[r²SCAN ΔSCF on HSE06 geometries] ZrO₂ on Al₂O₃ (both amorphous), O atom (bonded to 3 Zr at 2.00 to 2.14 Å; 2.8 Å from the defect's centre; 4.2 Å into the amorphous ZrO2 from the interface) at an O vacancy (charge 0; 5.6 Å into the amorphous ZrO2 from the interface) in a stack (remark: atoms' shifts narrowly missed their lab check; one small model of the interface): O 1s chemical shift relative to the same atom in the absence of the defect = -0.09 eV
[ωB97M-V//ωB97X-D3(BJ)] gas-phase ligand-exchange reaction NbF₅ + In(CH₃)₃ → Nb(CH₃)F₄ + In(CH₃)₂F (remark: not checked against measurements): enthalpy of reaction at 298 K = 38.8 kJ/mol, reaction free energy ΔG at 100 °C and 1 bar = 36.5 kJ/mol, reaction free energy ΔG at 200 °C and 1 bar = 35.7 kJ/mol, reaction free energy ΔG at 300 °C and 1 bar = 34.9 kJ/mol, reaction free energy ΔG at 400 °C and 1 bar = 34.0 kJ/mol
[r²SCAN+rVV10 on rev-vdW-DF2 geometries] bare AlN(10-10), ordered monolayer of the phosphonic acid C6H6F9O3P (R-PO(OH)2 → RPO3H* + H*, R = 1H,1H,2H,2H-perfluorohexyl, H* on a surface anion) (remark: not checked against measurements; a small difference, which magnifies errors; at one density or more, protons moved, so the layer isn't quite the equation's product): incremental reaction energy per added molecule (2.16 → 2.59 nm⁻², negative if exothermic) = -6.3 eV, incremental reaction energy per added molecule (2.59 → 3.24 nm⁻², negative if exothermic) = -8.1 eV
[r²SCAN] tetragonal strontium titanium trioxide (I4/mcm), Pt_Ti, μ_tot(q = 0) = 0 μB, μ_tot(q = -1) = 1 μB (remark: one charge would lose its carrier to a band; depends on the cell's size; may include a distortion of the host itself; from an extrapolated curve; such values missed their lab check): reorganization energy in charge state -1, from the optimized geometry of charge state 0 = 1.09 eV, Huang–Rhys factor on the q = -1 potential energy surface, starting from the q = 0 structure = 53
[r²SCAN+rVV10] uncovered (111) face of copper, Cl atom (bonded to Al, and to Cu of the surface; one of 2 alike) of intact adsorbed AlMeCl2, at a coverage of 1.14/nm²: d(Cl–Al) = 2.23 angstrom, Cl–Cu(surf) bond length = 2.46 angstrom, vertical position with respect to the top non-H surface atom prior to adsorption = 2.5 angstrom
[rev-vdW-DF2] clean Re(0001) single-crystal surface, ordered monolayer of the thiol C12H26S (R-SH → RS* + ½ H2, R = dodecyl) (remark: not checked against measurements; a small difference, which magnifies errors): incremental reaction energy per added molecule (3.81 → 4.36 nm⁻², negative if exothermic) = -2.6 eV, incremental reaction energy per added molecule (4.36 → 5.08 nm⁻², negative if exothermic) = -1.6 eV
[r²SCAN+rVV10] amorphous SiO₂ surface with 4.1 OH groups per nm², band of the bend of OH bonded to Si (mixed with the motion of the slab's own bonds; the lower in wavenumber of 2 such; one mode per cell) at the reacting site before the step O-H* + Si2Cl6 → O-Si(SiCl3)Cl2* + HCl (SiCl3 = trichlorosilyl), simulation cell of 1.5 nm² (remark: not checked against measurements; one small patch, and a learned potential made the glass; less sure, as it couples to atoms that were held): IIR per cell (E ⊥ surface) = 20 km/mol
[DFT-LDA] layered hexagonal ZnO alloyed with Li and Al (4.17% and 4.17% of the cation sublattice, respectively), flat layers imposed, zero stress, one Zn₄₄Li₂Al₂O₄₈ special quasirandom structure (SQS) (remark: not checked against measurements): unit-cell dimension a = 3.359 angstrom, c-axis lattice constant = 4.397 angstrom
[B3LYP-D4/C-PCM] fourth transition state in the aqueous cleavage of the Si-N bond of Si(NH2)2-NH in the ring Si(NH2)2NH(SiH2NH)3 (a cluster model of silicon nitride) by water, 3 further explicit waters, in pure water, associative path; at this point: Si-N breaks: interatomic distance r(Si-N) for the bond to the departing group = 2.479 angstrom, imaginary frequency (absolute value) = 140 cm^-1
[B3LYP-D4/C-PCM] second transition state in the aqueous oxidation of the Si-H bond of Si(SiH3)(CH3)(OH)-H (a cluster model of silicon with carbon) by peracetic acid, 3 further explicit waters, etchant at 1 mol/L, multistep oxidation; at this point: 2 H transfers: interatomic distance r(Si-H) for the bond to the departing group = 1.492 angstrom, imaginary frequency (absolute value) = 430 cm^-1
[PBEsol ΔSCF on r²SCAN geometries] h-boron nitride, (Si_B + Si_B) complex, at the measured lattice, charge 0, atom: Si with 3 N at 1.74 to 1.75 Å and 1 B at 2.13 Å, part of the defect (remark: such values missed their lab check; the frozen core may make Si's shifts 10 to 20% too large): ΔEB(Si 2p) relative to Si_B (q = +1) = -2.44 eV
[r²SCAN] alpha-quartz germanium(IV) oxide (P3₁21), (Va_O + Hᵢ) complex, charge -1, atom: O with 1 H at 0.97 Å, 2 Ge at 2.01 to 2.02 Å and 2 O at 2.52 to 2.53 Å, part of the defect (remark: the vacancy's electrons may be shared out unevenly): QTAIM atomic charge of O in the ground state = -1.31 e, O Bader charge variation ΔQ with respect to the perfect lattice = -0.05 e